Simulation summary

- YThFe2B2 (P4mm, no. 99): r2SCAN magnetization M 0.51 μB/atom
- LiCuAl2Te4 (I-4, no. 82): r2SCAN+rVV10 magnetization M 0.00 μB/atom
- Zr12Co4C11N (Pmmm, no. 47): PBEsol magnetization M 0.00 μB/atom
- Sc4Ge2As9 (P-3m1): r2SCAN+rVV10 magnetization M 0.00 μB/atom
- SnTeO4 (C2, no. 5): r2SCAN+rVV10 magnetization M 0.00 μB/atom
- IrAsO5 (C2/m, no. 12): r2SCAN+rVV10 (remark: the magnetic order is undecided) magnetization M 0.28 μB/atom
- Mn2Au3Sb3 (P3_1, no. 144): r2SCAN+rVV10 magnetization M 1.06 μB/atom
- La2YRhO6 (Pmc2_1, no. 26): r2SCAN magnetization M 0.00 μB/atom
- TeSe2 (P-3m1, no. 164): r2SCAN+D4 magnetization M 0.00 μB/atom
- Fe6ScGa2Ir3O18 (P-31m, no. 162): r2SCAN magnetization M 0.00 μB/atom
- WMo2N6 (Cmcm): r2SCAN magnetization M 0.00 μB/atom
- Sr2Ge3O8 (C2/m, no. 12): r2SCAN magnetization M 0.00 μB/atom
- B2 TiNi (Pm-3m): r2SCAN magnetization M 0.00 μB/atom
- Sn2GeAs4 (P-42c, no. 112): r2SCAN+rVV10 magnetization M 0.00 μB/atom
- As2Se2S (C2/m): r2SCAN+rVV10 magnetization M 0.00 μB/atom
- Fe2GaAl (Pmmm): r2SCAN magnetization M 0.00 μB/atom
- V10Si6B (P-31m, no. 162): r2SCAN magnetization M 0.00 μB/atom
- NiAs-type CuSn (P63/mmc): r2SCAN magnetization M 0.00 μB/atom
- cubic cesium tin bromide (Pm-3m, no. 221): r2SCAN magnetization M 0.00 μB/atom
- calcium chloride (Fm-3m, no. 225): r2SCAN magnetization M 0.00 μB/atom
- InTaS4 (P1, no. 1): r2SCAN+rVV10 magnetization M 0.00 μB/atom
- In2Sn3Si2 (Cmcm, no. 63): r2SCAN magnetization M 0.00 μB/atom
- MnFe2B (Pnma, no. 62): PBEsol magnetization M 0.91 μB/atom
- Mg2GaPN4 (Pmn2_1, no. 31): r2SCAN+rVV10 magnetization M 0.00 μB/atom
- aluminum niobate (I4_1md, no. 109): r2SCAN magnetization M 0.00 μB/atom
- LaMnHfO5 (Pnma): r2SCAN+U magnetization M 0.00 μB/atom
- Ba3Mn2As2Te2 (R-3m): HSE06 magnetization M 0.00 μB/atom
- InTiF4 (Pna2_1, no. 33): r2SCAN+U magnetization M 0.00 μB/atom
- Ca2RuIn (Pmma, no. 51): r2SCAN magnetization M 0.00 μB/atom
- Cu5RuO4 (P2/m, no. 10): r2SCAN magnetization M 0.01 μB/atom
- Cu2SeO6 (C2/m, no. 12): r2SCAN+rVV10 magnetization M 0.11 μB/atom
- Mg3NiO4 (Pm-3m): r2SCAN magnetization M 0.00 μB/atom